| formula | symmetry | system | method | remark | formation energy [eV] |
|---|---|---|---|---|---|
| dizirconium carbide (Zr2C) | P-3m1 | neutral interstitial zirconium (Zr_i), C-rich limit, 27-atom supercell | rev-vdW-DF2 | doubtful: it includes the strain energy of another functional's geometry | 5.55 |